compound & symmetry & system & functional & remark & result \\
\hline
adlayer of Cp on Al-terminated θ-CuAl2(001) & - & surface cell area 1.83 nm² & rev-vdW-DF2 & lies above a mixture of thinner and denser layers in rev-vdW-DF2 & Φ(θ = 3.3 nm⁻²) 4.12 eV; average QTAIM (Bader) charge per adsorbate at 3.3 nm⁻² -1.12 e \\
gas-phase reaction WCl5(OSiMe3) → WCl5 + OSiMe3 & - & - & CCSD(T)//PBE0-D3(BJ) & not checked against measurements; spin-orbit coupling is treated only roughly & enthalpy of bond dissociation at 298 K 346.4 kJ/mol \\
BH2OC(CF3)(CHC(CF3)(O)) adsorbed on Rh(211) & - & - & optB88-vdW//rev-vdW-DF2 & the same calculation in rev-vdW-DF2 missed its lab check & adsorption energy E_ads (negative = bound) -2.80 eV; E_f vs. BH₃(g), H₂O(g), CH₄(g), HF(g) and H₂(g) 5.17 eV \\
amorphous SiO₂ surface carrying 4.1 × 10¹⁴ OH/cm² & - & band of the Si-C stretch of CH3 bonded to Si (mixed with the skeletal bend at Si bonded to C, two N and O; one mode per cell) at the reacting site after the step O-H* + SiMe2(NMe2)2 → O-SiMe(NMe2)2* + CH4, cell area 1.5 nm² & rev-vdW-DF2 & one small patch, and a learned potential made the glass; the product may have lower forms & mean bond distance of the stretching bonds 1.861 Å \\
amorphous mixed oxide of indium, gallium and zinc in the atomic proportions 2:3:1 & - & Ga atom (bonded to 4 O at 1.82 to 1.88 Å), pristine, quenched model 2 & HSE06 on r2SCAN geometries & such values missed their lab check; a learned potential made the glass & ⁷¹Ga NMR quadrupolar coupling parameter C_Q 16.2 MHz \\
a-InZnO (In:Zn = 1:2) & - & Zn atom (bonded to 4 O; 2.94 Å from the defect) at an O vacancy holding one H (charge +1; as H on metal; the missing O was bonded to 2 In and 2 Zn; nearest metals Zn at 1.9 Å, In at 2.1 Å, In at 2.3 Å, Zn at 2.9 Å and Zn at 3.5 Å) & r²SCAN & such values missed their lab check; a learned potential made the glass; the sign means little, as η is near 1 & ⁶⁷Zn quadrupolar coupling constant C_Q -27.3 MHz; electric field gradient asymmetry parameter 0.96 \\
coherent epitaxial Au film on Ta(110) & - & 2 ML film & r2SCAN+rVV10 & - & E_vac − EF 4.90 eV; shortest adlayer–Ta(substrate) interatomic distance, first adlayer 2.80 Å; average Bader charge of the first-layer atoms -0.41 e; abs(ms) per atom in the topmost layer, Hirshfeld partitioning 0.00 Bohr magnetons; surface-layer d-band centre with respect to the Fermi level -3.67 eV \\
Si dangling bond (back-bonded to two Ge and one O) near the HfO₂/SiO₂/Si₀.₇₅Ge₀.₂₅(001) interface with Si₀.₇₅Ge₀.₂₅ strained to Si & - & 0.4 Å into the Si0.75Ge0.25 from interface 4, the lower (001) face of Si0.75Ge0.25 against SiO2, total charge 0, reaction: Si-H + NH3 → Si-NH2 + H2 & r2SCAN+rVV10 + transition-state theory with a kT/h prefactor & one path at one site in one model; the products have a lower arrangement; not checked against measurements & log10 of the backward rate constant in s⁻¹, including ZPE correction, at 125 °C -4.8; log10 of the backward rate constant in s⁻¹, including ZPE correction, at 400 °C 2.7 \\
NiAl & Pm-3m & free-standing 1.29 nm thick (100) film, 9 atomic layers, both faces Al-terminated, with 6.1 F atoms/nm² adsorbed in an ordered layer on the top face, 300 K, current along [010] & RPBE on rescaled r2SCAN geometries & not checked against measurements & ballistic conductance per width G/W at -0.2 eV relative to the Fermi level 15.1 G₀/nm; ballistic conductance per width G/W at -0.1 eV relative to the Fermi level 15.0 G₀/nm; ballistic conductance per width G/W at +0.1 eV relative to the Fermi level 15.3 G₀/nm; ballistic conductance per width G/W at +0.2 eV relative to the Fermi level 13.9 G₀/nm \\
gaseous Ru(allyl)Br(CO)⁻ & - & doublet, anion of: (allyl)bromo(carbonyl)ruthenium & ωB97X-D3(BJ) & - & net Hirshfeld charge on the Ru atom 0.22 e; Hirshfeld charge on the C3H5 (allyl) ligand -0.42 e; net Hirshfeld charge on the Br atom -0.51 e; Hirshfeld charge on the CO ligand -0.29 e; Hirshfeld Nα − Nβ for the Ru atom 0.99; Hirshfeld spin population on the allyl ligand 0.02 \\
amorphous InGaZnO4 of low density (5.53 g/cm³) & - & Ga atom (bonded to 5 O; 3.94 Å from the defect) at an O vacancy (charge 0; the missing O was bonded to 2 In and 1 Ga; nearest metals In at 1.5 Å, In at 2.0 Å, Ga at 2.9 Å, Ga at 3.2 Å and In at 3.2 Å) & HSE06 on r2SCAN geometries & such values missed their lab check; a learned potential made the glass & ⁷¹Ga NMR quadrupolar coupling parameter C_Q 23.4 MHz \\
the gas-phase reaction SnCl2(NHMe2) → SnCl2 + HNMe2 & - & - & a collision-limit estimate on r2SCAN-D4//PBE0-D3(BJ) & not checked against measurements & log10 of an upper bound on the high-pressure rate constant in s⁻¹ at 200 °C 6.0; log10 of an upper bound on the high-pressure rate constant in s⁻¹ at 300 °C 8.1; log10 of an upper bound on the high-pressure rate constant in s⁻¹ at 400 °C 9.7 \\
terbium-doped tetragonal HfO₂ (space group P42/nmc) with Tb on 12.5% of its cation sites and compensating vacancies on 3.12% of its O sites & - & no applied stress, one SQS realization with cell contents Hf₂₈Tb₄O₆₂ & r2SCAN+rVV10 & the tetragonal cell is distorted, and is tetragonal only on average & density (ρ) 10.254 g/cm3 \\
pristine Mo(110) & - & triethylaluminium adsorbed on a full inhibitor layer of aniline (bound by aniline → C6H6N* + ½ H2; 2.6 per nm²), less one molecule per cell,, 1.54 nm² supercell & optB88-vdW//r2SCAN+rVV10 & not checked against measurements & molecular adsorption energy (negative if bound) -1.88 eV \\
bare W(110) & - & reaction MoCl5 → MoCl4* + Cl* at a full inhibitor layer of aniline (bound by aniline → C6H6N* + ½ H2; 2.0 per nm²), 1.48 nm² cell, gas at 10 Pa & transition-state theory on r2SCAN+rVV10 & not checked against measurements; an unconfirmed saddle; other bonds change too; with estimated vibrations & log10 of the site-normalized net reaction rate in s⁻¹ at 250 °C, with competing channels neglected 4.1; log10 of the site-normalized net reaction rate in s⁻¹ at 400 °C, with competing channels neglected 4.1; log10 of the site-normalized net reaction rate in s⁻¹ at 550 °C, with competing channels neglected 4.0 \\
third transition state in the aqueous cleavage of the Si-F bond of Si(OSiH3)3-F (a cluster model of fluorinated SiO2) by water (helped by NH4⁺) & - & 3 further explicit waters, etchant at 1 mol/L, associative path; at this point: Si-F breaks & ωB97M-V/SMD//B3LYP-D4 & - & Wiberg bond order between the central Si and the leaving F 0.16; q_IAO(central Si) 1.91 e; IAO atomic charge on the departing F atom -0.64 e \\